{"compound": "HfNb2MoC4", "space_group": "C2/m", "method": "GGA-PBEsol", "Debye temperature from elastic constants [K]": 677.2}